ZnO, Mn-for-Zn substitution (Mn_Zn), charge 0, spin 5/2, about C3v symmetry, nucleus: Zn with 4 O at 1.97 to 1.98 Å, 3.23 Å from the atom with the most spin, mean of 9 alike by DD-PBE0 on HSE06 geometries (remark: the isotropic part lacks core polarization) -> ⁶⁷Zn isotropic hyperfine interaction A_iso 0.63 MHz, axial component (A∥ − A_iso)/2 of the ⁶⁷Zn hyperfine tensor 0.14 MHz